Ba2 O5 Y2 [C2/m], strontium replacing yttrium (Sr(Y)) by r²SCAN, against HSE06's band edges → acceptor ionization energy ΔEA from the valence band edge 1.11 eV, energy separation between the deepest defect level and the nearest band edge 1.11 eV
Te1 Zn1 [P6_422], silver replacing zinc (Ag(Zn)) by a hydrogen-like model (on r²SCAN+rVV10's band mass) (remark: a hydrogen-like estimate) → acceptor ionization energy ΔEA from the valence band edge 0.02 eV, energy separation between the deepest defect level and the nearest band edge 0.02 eV
As4 Cd1 In2 Si1 [I-42m], copper replacing silicon (Cu(Si)) by r²SCAN+rVV10, against HSE06's band edges → acceptor ionization energy ΔEA from the valence band edge 0.41 eV, energy separation between the deepest defect level and the nearest band edge 0.41 eV
Hg1 Se4 Zn3 [Pmn2_1], silver replacing mercury (Ag(Hg)) by r²SCAN+rVV10, against HSE06's band edges → acceptor ionization energy ΔEA from the valence band edge 0.15 eV, energy separation between the deepest defect level and the nearest band edge 0.15 eV